Calculated properties

* β-Si₃N₄(0001) with Cl and NH coverages of 6.0 and 6.0 nm⁻², reaction Cl* + SiMe3(NMe2) → NMe2* + SiMe3Cl (SiMe3(NMe2) = (dimethylamino)trimethylsilane), 1.50 nm² supercell, gas pressure 10 Pa: transition-state theory on r2SCAN+rVV10 (remark: this method missed its lab check on sticking probabilities; the saddle covers only part of the step) Arrhenius activation energy of the reaction from the adsorbed state (250 °C) 3.70 eV, log10 of the prefactor of the reaction from the adsorbed state in s⁻¹ (250 °C) 7.9, log10 of the rate constant of the reaction from the adsorbed state in s⁻¹ (250 °C) -27.8, log10 of the reverse rate constant in s⁻¹ (250 °C) -27.8, log10 of the reaction probability per collision (250 °C) -41.3
* bare tungsten(110), reaction Ru(EtCp)2 → C14H17Ru* + H* (by C-H scission; Ru(EtCp)2 = bis(ethylcyclopentadienyl)ruthenium) at a full inhibitor layer of butylphosphonic acid (bound by BuPO3H2 → PC4H10O3* + ½ H2; 5.4 per nm²), 1.48 nm² supercell, gas pressure 10 Pa: transition-state theory on optB88-vdW//r2SCAN+rVV10 (remark: not checked against measurements; a structure isn't fully relaxed; from a constrained structure, not a true saddle; the inhibitors move aside, over an unknown barrier; with estimated vibrations) Arrhenius activation energy of the reaction from the adsorbed state (250 °C) 6.22 eV, log10 of the rate constant of the reaction from the adsorbed state in s⁻¹ (250 °C) -47.3, log10 of the reaction probability per collision (250 °C) -59.3
* OH-terminated amorphous SiO₂ (4.1 OH nm⁻²), reaction C2H5O* + H2O → EtOH + OH* at a full inhibitor layer of ethanol (bound by EtOH + OH* → C2H5O* + H2O; 3.4 per nm²), 1.45 nm² supercell, gas pressure 10 Pa: transition-state theory on r2SCAN+rVV10 (remark: this method missed its lab check on layers' densities and losses; a lower path may exist; one patch of a glass that a learned potential made; the slab has a lower form) Arrhenius activation energy of the reaction from the adsorbed state (250 °C) 1.48 eV, log10 of the prefactor of the reaction from the adsorbed state in s⁻¹ (250 °C) 12.8, log10 of the rate constant of the reaction from the adsorbed state in s⁻¹ (250 °C) -1.5, log10 of the reverse rate constant in s⁻¹ (250 °C) -0.9, log10 of the reaction probability per collision (250 °C) -13.1